Calculated properties

Calculations on initially clean m-ZrO2(-111) after O → 2 F exchange at 0.8 O sites per nm² (1.33 nm² slab cell) with r2SCAN+rVV10 (remark: from a provisional projection) yield an average ICOHP of the F-Zr bonds for added F coordinated to 1 Zr of -4.49 eV and a mean ICOBI per F–Zr bond, added F with 1 Zr neighbours of 0.52.